* D03 FeCo3: r2SCAN shear modulus 103 GPa, Young's modulus 264 GPa
* 6H-BaRuO3 (P63/mmc): r2SCAN density 7.07 g/cm³, energy above competing phases -27 meV/atom, cohesive energy 5.42 eV/atom, states at Fermi level 0.24 per eV per atom
* Sm2MgCu2 intermetallic (P4/mbm, no. 127): r2SCAN shear modulus 17 GPa, Young's modulus 48 GPa
* VS (vanadium sulfide) (P6_3/mmc, no. 194): r2SCAN free path beyond which half of the heat is carried at 300 K by the Boltzmann equation in r2SCAN 46.7 nm, share of the heat-carrying phonons' scattering that is by four-phonon collisions at 300 K by the Boltzmann equation in r2SCAN 5.5 %, rise in the lattice thermal conductivity in r2SCAN at 300 K with one isotope of each element 0.47 %
* Al2Se5 (aluminum selenide) (C2/m, no. 12): rev-vdW-DF2 density 4.29 g/cm³, energy above competing phases 23 meV/atom
* rocksalt SrS (Fm-3m, no. 225): a fit to the RPA's screening (on r2SCAN's bands) inverse range of the screening 1.25 Å⁻¹
* Cu2GaAlO4 (copper gallium aluminum oxide) (P-3m1, no. 164), (10-10) slab: r2SCAN surface energy 0.97 J/m2
* avicennite (Tl2O3): r2SCAN+rVV10 density 10.29 g/cm³, energy above competing phases -237 meV/atom, cohesive energy 3.49 eV/atom; vs experimental value: density 10.038 g/cm³ (273 K, vacancy-containing, oxygen-deficient sample), cohesive energy 3.12 eV per atom (heats of formation)